Calculated properties

The band of the bend of OH bonded to Si (the higher in wavenumber of 2 such; one mode per cell) at the reacting site before the step O-H* + O-SiH3* → (O)2SiH2* + H2 (earlier: SiH3(NiPr2) binds at O-H and loses NiPr2 as HNiPr2) on amorphous SiO2 with 4.1 OH per nm² (1.5 nm² cell) was studied in GGA-PBEsol (remark: such values missed their lab check in r2SCAN+rVV10; one small patch, and a learned potential made the glass), where its ν̃_harm equals 1131 cm^-1.
The reaction O-H* + Hf(NMe2)4 → O-Hf(NMe2)3* + HNMe2 (Hf(NMe2)4 = tetrakis(dimethylamido)hafnium) at a full inhibitor layer of (dimethylamino)trimethylsilane (bound by SiMe3(NMe2) + H* → SiC3H9* + C2H7N; 3.4 per nm²) on a-InGaZnO₄ slab with 6.9 surface OH per nm² (A = 1.16 nm² per cell) was studied in rev-vdW-DF2//r²SCAN+rVV10 (remark: not checked against measurements; a surface atom is drawn up, over an unknown barrier; an unconfirmed saddle; one patch of a glass that a learned potential made; the slab has a lower form), where its transition-state level, with the zero of energy at the separated reactants equals 2.11 eV, its E_TS − E_IS, with the adsorbed state as initial state (IS) equals 2.67 eV and its shift of the transition-state energy by the inhibitor, inhibited less uninhibited surface, each at its best site equals 3.74 eV.
the gas-phase ligand-exchange reaction RhCl₃ + Zn(C₂H₅)₂ → Rh(C₂H₅)Cl₂ + Zn(C₂H₅)Cl was studied in transition-state theory with Eckart tunneling on PW6B95-D3(BJ)//ωB97X-D3(BJ) (remark: not checked against measurements; a ground state's spin is unsure; overstated, as the saddle lies below the reactants; the pair may be trapped as a complex), where its log10 of the high-pressure-limit rate constant (cm³ molecule⁻¹ s⁻¹) at 100 °C equals -10.9, its log10 of the high-pressure-limit rate constant (cm³ molecule⁻¹ s⁻¹) at 200 °C equals -11.7, its log10 of the high-pressure-limit rate constant (cm³ molecule⁻¹ s⁻¹) at 300 °C equals -12.2 and its log10 of the high-pressure-limit rate constant (cm³ molecule⁻¹ s⁻¹) at 400 °C equals -12.6.
Within HSE06-D3(BJ)//r²SCAN+rVV10 with a ωB97M-V cluster correction, the reaction Si-H* + RuO4 → Si-(RuO4·H)* on 4H-SiC(0001) slab with every top-layer silicon atom terminated by one hydrogen atom (A = 0.98 nm² per cell) (remark: not checked against measurements; on the hexagonally stacked one of this polytype's two terraces) is found to have a ΔE, separated reactants → adsorbed products of -4.43 eV.